First-principles data

silicon(IV) oxide, Si PKA, alpha-quartz lattice, 180-atom simulation box at 0 K, [-0.76 1 -0.24 0.7] recoil from a site 4-fold coordinated by O, 9° off head-on with a bonded neighbor, O atom 1.6 Å along and 0.2 Å off the launch line | r2SCAN molecular dynamics (remark: this method missed its lab check in oxides) | threshold displacement energy for any permanent damage: 28.4 eV | displacement threshold Td for generating any Frenkel pair: 28.4 eV
CH₂C(CH₂)NH₂ on Cu(111) | rev-vdW-DF2 (remark: this method missed its lab check) | formation energy relative to CH₄(g), NH₃(g) and H₂(g): 2.97 eV
diamond cubic Si (Fd-3m), B on Si's site next to Ga on Si's site, charge 0, C3v symmetry, local vibrational mode: the only one, 2-fold degenerate | r2SCAN (remark: the structure may be metastable in r2SCAN; the ground state's spin is unsure; the structure changed as it relaxed) | proportion of the vibrational mode's kinetic energy localised on the boron of the defect: 0.79 | fraction of the mode's kinetic energy on a Si atom 2.04 Å from the defect's B atom: 0.07 | kinetic energy fraction of the mode localized on the larger contributor of the 2 Si neighbors at 2.05 Å from the defect B: 0.06 | squared amplitude of the normalised mass-weighted eigenvector on a Si atom 2.05 Å from the defect B, smaller of 2 such values: 0.06
vacancy-compensated Al-doped Pca2₁ ZrO₂, Al on 6.25% of cation sites and vacancies on 1.56% of O sites, (001) layer biaxially strained by +1%, one Zr₃₀Al₂O₆₃ quasirandom cell, no configurational averaging | r2SCAN (remark: not checked against measurements; the polar phase is strongly distorted) | mean static k value at fixed strain: 29.9 | static dielectric constant normal to the film at fixed strain: 36.1 | mean optical dielectric constant: 4.90 | static dielectric constant for E ∥ a (long axis), clamped cell: 21.6 | b-axis static k value at fixed strain: 32.0 | ε33^S (static, polar axis c): 36.1